ωB97X-D3(BJ) run on gaseous Ir(hfac)(C2H4)⁻, doublet, anion of: (ethylene)(hexafluoroacetylacetonato)iridium finished: distance from the Ir centre to the nearest ligand O atom = 2.095 Å, longest Ir–O distance from the central atom to a ligand = 2.137 Å, distance from the Ir centre to the nearest ligand C atom = 2.032 Å, longest Ir–C distance from the central atom to a ligand = 2.042 Å, smallest C2H4-Ir-O angle = 117 degrees, largest C2H4-Ir-O angle = 155 degrees
ωB97X-D3(BJ) run on gaseous Cu(PF3)⁺, singlet, cation of: (trifluorophosphine)copper finished: internuclear separation R(Cu–P) = 2.226 Å
DD-PBE0 on HSE06 geometries run on alpha-quartz silicon(IV) oxide, As(Si)-Hᵢ pair, charge -1, spin 1/2, about C1 symmetry, nucleus: H with 1 O at 0.97 Å, part of the defect, 2.55 Å from the atom with the most spin (remark: this charge is never the stable one) finished: isotropic ¹H HFCC a_iso = -0.04 MHz, ¹H anisotropic hyperfine constant b (A∥ = a + 2b) = 4.03 MHz, integrated spin magnetization in the atom's Voronoi volume = 0.016 electrons
rev-vdW-DF2 run on surface-bound Al(C₂H₅)₂F on aluminum-terminated Al₃Ta(110) finished: d_Al–F of the adsorbed species = 1.88 Å
r²SCAN run on melt-quenched amorphous InGaZnO₄ (quench rate 270 K/ps), O atom (bonded to 1 Ga and 2 Zn at 1.81 to 1.99 Å), non-defective cell, melt-quench realization 1 (remark: such values missed their lab check; a learned potential made the glass) finished: ¹⁷O quadrupolar coupling constant C_Q = 4.99 MHz, asymmetry parameter η of the electric field gradient tensor = 0.56
harmonic transition-state theory on optB88-vdW//rev-vdW-DF2 run on surface reaction CCCHCHCC_ads → CCCHCCC_ads + H_ads on IrAl(110), Al/Ir termination (remark: the same calculation in rev-vdW-DF2 missed its lab check on barriers; a much lower path may exist) finished: log10(k1/s⁻¹), forward step, T = 200 °C = -6.5, log10(k1/s⁻¹), forward step, T = 300 °C = -2.9, log10(k1/s⁻¹), forward step, T = 400 °C = -0.3, log10 of the backward rate constant in site⁻¹ s⁻¹ at 300 °C and unit coverages = 2.5
ωB97X-D3(BJ) run on the gas-phase reaction MoOF4 + SiCl(OSiH3)3 → Mo(OSi(OSiH3)3)ClF4, second reactant: a molecular model of a chloride; surface modeled: silica finished: ΔS‡(298 K, 1 bar) relative to separated reactants on the singlet surface = -217.0 J/(mol K), zero-point energy of the singlet transition state relative to the separated reactants = 4.8 kJ mol⁻¹
rev-vdW-DF2 run on isolated N adatom on clean β-Mo₂N(001) finished: shortest distance to an Mo atom at the most stable adsorption site = 2.11 Å, adatom height at the lowest-energy site, relative to the outermost atom of the clean surface = 0.55 Å, Bader charge at the preferred adsorption site = -1.25 e, absolute Hirshfeld spin moment of the adatom at its most stable site = 0.00 Bohr magnetons